Zr₄CBi₄ (I4/mmm, #139)
functional: SCAN
density of states within about 0.2 eV of the Fermi energy: 0.814 states/eV per atom

In4Se3S (P-6m2)
functional: PET-MAD-S 1.6+D3(BJ) (machine-learned potential)
average volume per atom: 28.4 A^3/atom

MnCuAlSn (P4mm), +2.4% biaxial strain in the (001) plane
functional: DFT (PBE)
density of states within about 0.4 eV of the Fermi energy: 0.628 states/eV per atom
maximum local spin moment: 2.537 μB

Cd₂Zn₂Se₃Te (Cm, #8), -4.5% biaxial strain in the (001) plane
functional: HSE06@PBE
theoretical minimum direct band gap: 0.876 eV